Compound	Symmetry	Theory	Bulk modulus [GPa]
YPdSb	P63mc	r2SCAN	93